{"formula": "zinc blende SiC", "case": "under biaxial strain of +1% in the (110) plane", "lab value": "unstrained SiC (3C, F-43m): refractive index = 2.639 (at 633 nm, 300 K, electro-optic coefficient measurement)", "xc": "HSE06+BSE", "n_BSE(589 nm)": 2.760}
{"formula": "Cd2BeSeTe2", "sg": "Imm2", "xc": "HSE06 hybrid DFT", "calculated E_gap [eV]": 1.73}
{"formula": "Rh2Cd", "sg": "Fd-3m, cubic", "xc": "DFT (PBEsol)", "calculated E_gap [eV]": 0.00}
{"formula": "N2S3O2", "sg": "C2/c, monoclinic", "case": "pressurized to 8 GPa", "xc": "r2SCAN+D3(BJ)", "remark": "without LO-TO splitting", "highest phonon wavenumber at q = 0 (without LO–TO splitting) [cm⁻¹]": 1207}
{"formula": "InLuSi2O7", "sg": "C2, monoclinic", "xc": "MACE-MPA-0 (machine-learned potential)", "GH [GPa]": 65.25, "Young's modulus E in the Hill approximation [GPa]": 170.5, "Poisson's ratio (Voigt–Reuss–Hill average)": 0.306, "polycrystalline P-wave velocity [km s⁻¹]": 6.523, "transverse acoustic velocity vT in polycrystalline form [km s⁻¹]": 3.446, "elastic-constant Debye temperature TD [K]": 493.1}
{"formula": "SrSnN2", "sg": "I-42d", "xc": "HSE06 hybrid DFT", "calculated E_gap [eV]": 2.27}
{"formula": "Zn6Au2CuNb3", "sg": "Cmmm, orthorhombic", "case": "-3.6% axial strain along [010] at fixed cross-section", "xc": "DFT (PBEsol)", "minimum optical phonon frequency ω_min at the Γ point (imaginary modes negative) [cm⁻¹]": 50.44}
{"formula": "Sn2YMg", "sg": "P4/mmm, tetragonal", "xc": "SCAN", "E_form [eV per atom]": -0.58}